MgIn₂Ti(BO₃)₄ in P-1 by HSE06 → heat of formation -2.45 eV/atom
Ba₂Nd₂Cd₂H in I4/mmm by r2SCAN+rVV10 → heat of formation -0.32 eV/atom